Calculated properties

- HfO2 (space group No. 29), Ta substitutional on Hf neighboring a Zr substitutional on Hf, charge -1, spin 1, about C1 symmetry, nucleus: Hf with 7 O at 2.05 to 2.23 Å, 3.42 Å from the atom with the most spin: DD-PBE0 on HSE06 geometries (remark: the electron may be partly the host's own) Voronoi spin population of the atom 0.011 electrons